DFT results

Ti2VO6 [C222], Pd substituting for V, 1 in 4
functional: PBEsol+DMFT
long-time d-shell moment in the paramagnet (maximum over sites): 0.883 Bohr magnetons
max. d-shell μ_inst: 1.567 Bohr magnetons